Computed values

crystal; system; functional; remark; result
wz-ZnO with a cation-site Mg concentration of 33.3%; zero stress, one Zn32Mg16O48 SQS supercell, best unconstrained minimum-energy path found for switching 48 f.u.; HSE06 on r²SCAN+rVV10 geometries; -; computed energy band gap (at the transition state) 3.37 eV
wz-Al0.75Sc0.25N with a cation-site La concentration of 8.33%; (0001) growth plane, 0% biaxial strain, disorder represented by a single quasi-random Al32Sc12La4N48 supercell; DFT-LDA; the same calculation in HSE06 missed its lab check; computed energy band gap (counting any defect levels) 2.49 eV
antipolar Pbca phase of ZrO2; epitaxial constraint: polar phase (001), biaxial strain +3%, orientation chosen by lowest energy for this phase; HSE06 on r²SCAN+rVV10 geometries; not checked against measurements; computed energy band gap 5.25 eV
monoclinic (P21/c) Hf0.5Zr0.5O2 with Ga on 6.25% of the cation sites and compensating vacancies on 1.56% of the O sites; clamped to the polar phase's (111) plane at -1% biaxial strain, in its own lowest orientation, one quasi-random Hf15Zr15Ga2O63 cell; HSE06 on r²SCAN+rVV10 geometries; "not checked against measurements; the monoclinic phase is strongly distorted"; computed energy band gap (counting any defect levels) 5.77 eV
monoclinic (P21/c) HfO2 with Si on 6.25% of the cation sites; stress-free, one quasi-random Hf30Si2O64 cell; DFT-LDA; not checked against measurements; computed energy band gap (counting any defect levels) 3.94 eV
monoclinic P21/c Hf0.5Zr0.5O2 with 6.25% cation-site B doping and 1.56% of O sites vacant for charge compensation; zero stress, one Hf15Zr15B2O63 special quasirandom structure (SQS); HSE06 on r²SCAN+rVV10 geometries; not checked against measurements; computed energy band gap (counting any defect levels) 5.40 eV
anatase-type TiO2 with Ti-site co-doping by 4 Sc and 4 Sb per 8 formula units; lowest-energy configuration in the search, zero-stress geometry, symmetry I-4m2; HSE06 on r²SCAN+rVV10 geometries; not checked against measurements; computed energy band gap 4.61 eV
antipolar Pbca ZrO2 with a cation-site Sc fraction of 6.25% and O-site vacancy fractions of 1.56% compensating plus 1.56% uncompensated; zero stress, one Zr30Sc2O62 special quasirandom structure (SQS); GGA-PBEsol; not checked against measurements; computed energy band gap (counting any defect levels) 1.31 eV